Simulation summary

LDA run on Li3MgSc4Pt4 in P-1 (remark: doubtful: it includes the strain energy of another functional's geometry) finished: mixing energy relative to MgScPt and LiScPt in the Cmcm structure = 1.940 meV/atom